mTASK gives PtTeO3 (P2_1/m, monoclinic) a calculated band gap of 1.90 eV.
HISS gives ScNi2Si2 (I4/mmm, tetragonal) a calculated band gap of 0.00 eV.
HSE06 predicts that Ga2O3 (Pbcn) has a calculated band gap of 4.30 eV. Experimentally, Ga2O3 (β, monoclinic) has a band gap of 4.8 eV (approximate).
LDA gives LiRb2N (P-4m2) a calculated band gap of 0.00 eV.
AM05 gives strontium gallate (P2_1, monoclinic) a calculated band gap of 3.20 eV. In experiments on SrGa2O4 (phase not stated), the optical gap is 4.7 eV (optical absorption).
N12-SX predicts that Ga3AlP2Bi2 (P3m1, trigonal) has a calculated band gap of 0.00 eV.
PBEsol gives Co6Zn3SiGe2 (Cmmm, orthorhombic) (remark: doubtful: it relaxed to a cell whose proportions differ from the given one's by over 8%) a calculated band gap of 0.00 eV.
DD-r2SCANH gives KGaBr3 (C2/m, monoclinic) a calculated band gap of 5.75 eV.
HSE06 predicts that BaSrLaTaO6 (Cm, monoclinic) has a calculated band gap of 5.21 eV.
HSE06 gives calcium tellurate (P2/c, monoclinic) (on the lattice of CaWO4) a calculated band gap of 4.12 eV.
PBEsol+DMFT predicts that RuCo2Ni2 (R-3m, rhombohedral) has a calculated band gap of 0.00 eV.
optB88-vdW gives Ba2Bi2O2Se3 (C2/m, monoclinic) a calculated band gap of 1.39 eV.
HSE12s predicts that InGa5BP7 (R3m) has a calculated band gap of 0.70 eV.
r2SCAN0 gives AlSiTe3 (C2/m) (+0.5% biaxial strain in the (001) plane) a calculated band gap of 2.55 eV.
r2SCAN+rVV10 predicts that Cd3GeI8 (R-3m, rhombohedral) has a calculated band gap of 1.97 eV.
TASK predicts that Fr6Se2IBr (P-6m2, hexagonal) (-2% biaxial strain in the (0001) plane) has a calculated band gap of 3.92 eV.